We ran r2SCAN meta-GGA on interstitial B at the coincidence interface of tetragonal MoSi2(110) with bcc Ta(110) (1.06 nm² of interface per solute atom, supercell with 3:7 surface cells, rotation angle 24.7°, in-plane strains in Ta of 1.4% and -3.1%) (remark: not checked against measurements; an idealized interface, with no sites tried inside the Ta; the conductor would break within itself first) and found that its free-surface segregation energy from an interstitial site in bulk MoSi2 (negative if bound) (solute on the MoSi2 fracture surface) is -1.55 eV.